First-principles data

| Crystal | Symmetry | System | Functional | Remark | Defect formation energy [eV] |
|---|---|---|---|---|---|
| AlCo₅MoTa | Amm2 | neutral Co antisite on the Mo site (CoMo), 32-site supercell, all Δμ = 0 relative to the elemental phases | GGA-PBEsol | - | 0.65 |
| MoS₅TeW₂ | P3m1 | neutral S monovacancy (VS) (site 3 of 5), 36-site supercell, all Δμ = 0 relative to the elemental phases | SCAN+rVV10 | doubtful: it includes the strain energy of another functional's geometry | 3.70 |
| Mn4AlGe | Pmc21 | neutral Ge-on-Mn antisite (next to 3 Al, 2 Ge and 7 Mn), 24-atom cell, from the pure elements | GGA-PBEsol | - | 0.39 |
| V₃W | Fm3̄m | neutral vanadium antisite on the W site, 32-atom host supercell, W-rich regime | DFT-LDA | doubtful: it includes the strain energy of another functional's geometry | 0.40 |
| NbP₄Ta₃ | Pmm2 | neutral P monovacancy (VP) (site 2 of 4), 32-site supercell, all Δμ = 0 relative to the elemental phases | GAM | doubtful: it includes the strain energy of another functional's geometry | 4.09 |
| ScHfIrCo | F-43m | neutral He interstitial, 32-atom cell, from the pure elements | MACE-MPA-0 (machine-learned potential) | - | 0.59 |
| Ba₂Bi₂Se₅ | P3̄m1 | neutral Bi antisite on the Se site (BiSe) (next to 6 Ba), 36-site supercell, all Δμ = 0 relative to the elemental phases | HSE06+D3(BJ) | doubtful: it includes the strain energy of another functional's geometry | 3.99 |
| Ag₂GeMgTe₄ | I4̄2m | neutral Mg antisite on the Ag site (MgAg), 32-site supercell, all Δμ = 0 relative to the elemental phases | r²SCAN | - | -1.25 |
| C₆Hf₄NbTi | P3m1 | neutral C self-interstitial (Cᵢ), 48-site supercell, all Δμ = 0 relative to the elemental phases | GGA-PBEsol | - | 2.70 |
| AsClSe | C2/m | neutral As antisite on the Se site (AsSe), 36-site supercell, all Δμ = 0 relative to the elemental phases | PET-OMAD-S+D3(BJ) (machine-learned potential) | - | 0.74 |
| InIr₂Sc | Fm3̄m | neutral Sc antisite on the In site (ScIn), 32-site supercell, all Δμ = 0 relative to the elemental phases | MACE-MPA-0 (machine-learned potential) | - | -1.78 |
| W2Ir3Zn | P4/mmm | neutral Ir vacancy (next to 4 Ir, 4 W and 4 Zn), 24-atom cell, from the pure elements | r²SCAN | - | 2.39 |
| SrPt2O6 | P-31m | neutral Pt interstitial, 27-atom cell, from the pure elements | DFT-LDA | doubtful: it includes the strain energy of another functional's geometry | -1.70 |
| Au₄InPd | C2/m | neutral In monovacancy (VIn), 36-site supercell, all Δμ = 0 relative to the elemental phases | GGA-PBEsol | - | 1.46 |
| HfLi₂O₆Te | R3 | neutral O monovacancy (VO) (4-fold site), 70-site supercell, all Δμ = 0 relative to the elemental phases | SCAN+rVV10 | doubtful: it includes the strain energy of another functional's geometry | 3.34 |
| AgBa₂Sr | R3m | neutral H at an interstitial site (Hᵢ), 28-site supercell, all Δμ = 0 relative to the elemental phases | MACE-MPA-0 (machine-learned potential) | - | -0.92 |
| Ba2SrAg6 | P-31m | neutral Ag vacancy, 27-atom cell, from the pure elements | r2SCAN+SOC | doubtful: it includes the strain energy of another functional's geometry | 0.65 |
| CuO₃S | C2/m | neutral Cu monovacancy (VCu), 30-site supercell, all Δμ = 0 relative to the elemental phases | SCAN+rVV10 | doubtful: it includes the strain energy of another functional's geometry | 2.42 |
| O₃TiV | R32 | neutral O monovacancy (v_O) (site 2 of 2), 40-site supercell, all Δμ = 0 relative to the elemental phases | r²SCAN | - | 6.03 |
| CdO₆Zn₅ | C222 | neutral O monovacancy (VO) (next to 1 Cd and 3 Zn), 24-site supercell, all Δμ = 0 relative to the elemental phases | r2SCAN+D4 | doubtful: it includes the strain energy of another functional's geometry | 3.66 |
| NbMo3S2Se6 | Cm | neutral S-on-Se antisite (site 2 of 6), 24-atom cell, from the pure elements | rev-vdW-DF2 | - | -0.54 |
| AsMnORh | P4/nmm | neutral N at an interstitial site (Nᵢ), 32-site supercell, all Δμ = 0 relative to the elemental phases | GGA-PBEsol | - | 1.67 |
| S₆TaZr₂ | - | neutral Ta antisite on the Zr site (TaZr) in a sheet, 27-site supercell, all Δμ = 0 relative to the elemental phases | HSE | doubtful: it includes the strain energy of another functional's geometry | 1.62 |
| BaLi₃O₁₂Ta₄ | Im3̄ | neutral Li monovacancy (VLi), 40-site supercell, all Δμ = 0 relative to the elemental phases | MS1 | doubtful: it includes the strain energy of another functional's geometry | 1.53 |
| Al₆CuNi₃Ru₂ | P4mm | neutral Cu antisite on the Ru site (CuRu) (site 2 of 2), 48-site supercell, all Δμ = 0 relative to the elemental phases | r²SCAN | doubtful | 0.50 |
| CuPd₁₂Sn₃ | P4/mmm | neutral Pd monovacancy (VPd) (site 3 of 5), 32-site supercell, all Δμ = 0 relative to the elemental phases | GGA-PBEsol | - | 1.18 |
| Mg₂STe₆Zn₅ | R3m | neutral Te monovacancy (VTe) (site 6 of 6), 42-site supercell, all Δμ = 0 relative to the elemental phases | SevenNet-0+D3(BJ) (machine-learned potential) | - | 2.91 |
| H₅La₂ | I4₁/amd | neutral H self-interstitial (Hᵢ), 28-atom host supercell, H-rich regime | HSE | doubtful: it includes the strain energy of another functional's geometry | -0.27 |
| LaNi₄Sc | F4̄3m | neutral La monovacancy (VLa), 24-site supercell, all Δμ = 0 relative to the elemental phases | DFT-LDA | doubtful: it includes the strain energy of another functional's geometry | 0.87 |
| Mg2SnSiN4 | P21 | neutral Mg vacancy (site 2 of 2), 32-atom cell, from the pure elements | DFT-LDA | doubtful: it includes the strain energy of another functional's geometry | 6.93 |
| La₆NS₂Se₃ | C2/m | neutral La monovacancy (VLa) (site 1 of 2), 36-site supercell, all Δμ = 0 relative to the elemental phases | PET-OMAD-S (machine-learned potential) | - | 1.68 |
| Pd₃Pt₁₂Ru | P4/mmm | neutral C at an interstitial site (Cᵢ), 32-site supercell, all Δμ = 0 relative to the elemental phases | r2SCAN+D3(BJ)-ATM | doubtful | 1.82 |